Calculated properties

* gas-phase reaction Te(iBu)2 → Te(iBu) + iBu: a collision-limit estimate on CCSD(T)//PBE0-D3(BJ) (remark: not checked against measurements) log10 of the upper limit to the high-pressure-limit rate constant (s⁻¹) at 200 °C -4.5, log10 of the upper limit to the high-pressure-limit rate constant (s⁻¹) at 300 °C -0.1, log10 of the upper limit to the high-pressure-limit rate constant (s⁻¹) at 400 °C 3.0
* α-cristobalite SiO2(101) with a surface fluorine density of 4.9 nm⁻², etch step (*O)3SiF + HCl(g) → (*O)2SiClF + *OH (HCl breaking the Si-O back bond), 1.63 nm² slab model: RPBE//r²SCAN+rVV10 (remark: not checked against measurements) ΔE_ads prior to reaction (< 0 when bound) 0.11 eV, energy of reaction (infinitely separated reactants to product) 1.34 eV, product energy relative to the separated reactants at the best site found 0.53 eV
* F-covered W(110) (0.9 F atoms per nm² on the terrace), etch step *W + *F → WF(g) (the W is an adatom, and takes F from the terrace), A = 1.13 nm² per surface cell: r²SCAN+rVV10 (remark: the saddle may be that of another motion) ZPE(TS) − ZPE(IS) -0.01 eV
* amorphous oxide with a metal composition of In:Ga:Zn = 4:2:3, O atom (bonded to 1 In, 1 Ga and 1 Zn at 1.82 to 2.09 Å), defect-free, melt-quenched sample 4: HSE06 on r²SCAN geometries (remark: such values missed their lab check; a learned potential made the glass) oxygen-17 quadrupolar coupling C_Q 5.58 MHz
* the reaction MoCl2* → MoCl* + Cl* on Mo(110) precovered with 7.1 Cl per nm², 1.12 nm² cell: optB88-vdW//rev-vdW-DF2 (remark: this method puts whole depositions too far uphill; the layer rearranges into a higher form than its reference, and a lower one may exist) ΔE of reaction with adsorbates at infinite separation 0.09 eV
* reaction Ir(chd)* + O* → Ir(cyclo[CH2CHCHCHCHCH])* + OH* on Ir(211), chd: 1,3-cyclohexadiene: harmonic transition-state theory on optB88-vdW//rev-vdW-DF2 (remark: the same calculation in rev-vdW-DF2 missed its lab check on barriers) base-10 logarithm of the per-site forward rate constant in s⁻¹ at 200 °C and unit coverages -0.5, base-10 logarithm of the per-site forward rate constant in s⁻¹ at 300 °C and unit coverages 2.0, base-10 logarithm of the per-site forward rate constant in s⁻¹ at 400 °C and unit coverages 3.7, log10 of the reverse rate constant in s⁻¹ at 300 °C, per site at unit coverages -0.2
* wurtzite-type GaN with zinc substituted on 8.33% and zirconium on 8.33% of the cation sites, fully relaxed Ga40Zn4Zr4N48 supercell, one special quasi-random structure: r²SCAN+rVV10 (remark: not checked against measurements) electromechanical coupling coefficient k_t² 3.6 %
* PdBi (P63/mmc, hexagonal): r2SCAN (remark: not checked against measurements) fraction of the Fermi surface area on open sheets 63 %, fraction of the total Fermi surface area in closed electron pockets 28 %, closed hole pockets, proportion of FS area 9 %
* H atom loss from gaseous CHI2 to form CI2: ωB97M-V//ωB97X-D3(BJ) (remark: not checked against measurements) 0 K bond dissociation energy 3.93 eV
* the reaction PO* → O* + P* on Rh(211): harmonic transition-state theory on optB88-vdW//rev-vdW-DF2 (remark: the same calculation in rev-vdW-DF2 missed its lab check on barriers) log10 of the forward rate coefficient in s⁻¹ at 200 °C 3.1, log10 of the forward rate coefficient in s⁻¹ at 300 °C 4.8, log10 of the forward rate coefficient in s⁻¹ at 400 °C 5.9, log10 of the reverse rate constant in s⁻¹ at 300 °C, per site at unit coverages 3.8
* SiH3(NEt2) adsorbed on bare TiN(100), not dissociated, surface concentration 0.86E14 cm-2: r²SCAN+rVV10 shortest bond length between an N atom of the adsorbate and an Ti atom of the surface 2.49 Å, shortest bond length between an H atom of the adsorbate and an Ti atom of the surface 1.98 Å, shortest bond length between an Si atom of the adsorbate and an N atom of the surface 1.75 Å, largest change in Si–H bond distance upon adsorption 0.141 Å, largest change in Si–N bond distance upon adsorption 0.088 Å, largest change in C–N bond distance upon adsorption 0.026 Å
* HfZrO4 (P21), interstitial Mg, an ordered alloy, with the pure elements as reservoirs: rev-vdW-DF2 with HSE06 band edges (remark: a lower state may be missing; not checked against measurements) formation energy with the Fermi level at midgap 0.78 eV, stable charge state q at midgap EF 2 e